r2SCAN gives an In atom (bonded to 5 O; 2.82 Å from the defect) at interstitial H (charge -1; as H on metal; nearest metals In at 1.8 Å, In at 2.1 Å, In at 2.3 Å, In at 2.8 Å and In at 3.5 Å) in amorphous In-Ga oxide (In:Ga = 3:1) (remark: not checked against measurements; a learned potential made the glass; usually not the lowest form at this charge; without the cell's charged background, about 0.2 eV higher per unit of positive charge; with the core hole its sign may differ) an initial-state contribution to the In 1s binding energy shift from the average over In atoms in the defect-free film of 0.23 eV and an In 1s BE shift (initial state only, same atom, defective minus pristine) of -0.01 eV.

r2SCAN gives an In atom (bonded to 6 O; 3.66 Å from the defect) at interstitial H (charge +1; as a hydroxyl; nearest metals Zn at 2.3 Å, Zn at 2.4 Å, Zn at 2.5 Å, Ga at 2.6 Å and In at 2.9 Å) in amorphous InGaZnO4 (cooled at 3 K/ps) (remark: not checked against measurements; a learned potential made the glass; includes a lasting rearrangement of the glass; without the cell's charged background, about 0.2 eV higher per unit of positive charge; with the core hole its sign may differ) an initial-state contribution to the In 1s binding energy shift from the average over In atoms in the defect-free film of -0.28 eV and an In 1s BE shift (initial state only, same atom, defective minus pristine) of -0.04 eV.

r2SCAN gives an In atom (bonded to 5 O; 2.84 Å from the defect) at interstitial H (charge -1; as H on metal; nearest metals Zn at 1.7 Å, In at 1.8 Å, In at 2.8 Å, In at 2.8 Å and Ga at 3.4 Å) in amorphous In-Ga-Zn-O (In:Ga:Zn = 3:1:2) (remark: not checked against measurements; a learned potential made the glass; usually not the lowest form at this charge; without the cell's charged background, about 0.2 eV higher per unit of positive charge; with the core hole its sign may differ) an initial-state contribution to the In 1s binding energy shift from the average over In atoms in the defect-free film of -0.31 eV and an In 1s BE shift (initial state only, same atom, defective minus pristine) of -0.03 eV.

r2SCAN gives an In atom (bonded to 5 O; to 6 O without the defect; 2.55 Å from the defect) at an O vacancy holding one H (charge +1; as H on metal; the missing O was bonded to 2 In and 1 Zn; nearest metals Zn at 1.9 Å, In at 2.2 Å, In at 2.6 Å, Zn at 2.7 Å and In at 3.3 Å) in amorphous In-Zn-O with In:Zn = 5:1 (remark: not checked against measurements; a learned potential made the glass; includes a lasting rearrangement of the glass; without the cell's charged background, about 0.2 eV higher per unit of positive charge; with the core hole its sign may differ) an initial-state contribution to the In 1s binding energy shift from the average over In atoms in the defect-free film of 0.07 eV and an In 1s BE shift (initial state only, same atom, defective minus pristine) of 0.53 eV.

r2SCAN predicts that an In atom (bonded to 5 O; 3.51 Å from the defect) at an O vacancy (charge 0; the missing O was bonded to 4 Zn; nearest metals Zn at 1.2 Å, Zn at 1.5 Å, Zn at 2.6 Å, Zn at 3.0 Å and Zn at 3.0 Å) in amorphous In-Zn-O with In:Zn = 1:3 (remark: not checked against measurements; a learned potential made the glass; it may ionize in a larger cell; includes a lasting rearrangement of the glass; with the core hole its sign may differ) has an initial-state contribution to the In 1s binding energy shift from the average over In atoms in the defect-free film of 0.06 eV and an In 1s BE shift (initial state only, same atom, defective minus pristine) of -0.06 eV.

r2SCAN predicts that an In atom (with a share of the trapped electrons; neighbours O at 2.13, 2.24, 2.32 and 2.38 Å; nearest metal In at 2.84 Å; 3.28 Å from the defect) at interstitial H (charge -1; as a hydroxyl; nearest metals In at 2.7 Å, Zn at 2.7 Å, Ga at 2.8 Å, Zn at 2.8 Å and Zn at 3.3 Å) in amorphous In-Ga-Zn oxide (In:Ga:Zn = 5:1:6) (remark: not checked against measurements; a learned potential made the glass; it may ionize in a larger cell; metals trap two of the electrons, and in HSE06 such forms are almost never as stable as charge +1; without the cell's charged background, about 0.2 eV higher per unit of positive charge; with the core hole its sign may differ) has an initial-state contribution to the In 1s binding energy shift from the average over In atoms in the defect-free film of 0.20 eV and an In 1s BE shift (initial state only, same atom, defective minus pristine) of 0.14 eV.

r2SCAN predicts that an In atom (bonded to 6 O; to 5 O without the defect; 2.61 Å from the defect) at interstitial H (charge +1; as a hydroxyl; nearest metals In at 2.6 Å, In at 2.7 Å, In at 3.0 Å, In at 3.1 Å and In at 3.1 Å) in amorphous In-Zn-O with In:Zn = 2:1 (remark: not checked against measurements; a learned potential made the glass; includes a lasting rearrangement of the glass; without the cell's charged background, about 0.2 eV higher per unit of positive charge; with the core hole its sign may differ) has an initial-state contribution to the In 1s binding energy shift from the average over In atoms in the defect-free film of 0.20 eV and an In 1s BE shift (initial state only, same atom, defective minus pristine) of -0.25 eV.

r2SCAN gives an In atom (neighbours O at 2.03, 2.04, 2.11, 2.16 and 2.19 Å; nearest metal In at 3.13 Å) in amorphous In-Ga oxide (In:Ga = 2:1) (defect-free, quenched sample 4) (remark: not checked against measurements; a learned potential made the glass) an initial-state contribution to the In 1s binding energy shift from the average over In atoms in the defect-free film of -0.43 eV.